{"compound": "Mg2VB6", "space_group": "No. 166", "method": "r²SCAN", "density [g/cm³]": 3.37, "energy above competing phases [meV/atom]": 57, "cohesive energy [eV/atom]": 5.36, "states at Fermi level [per eV per atom]": 0.15}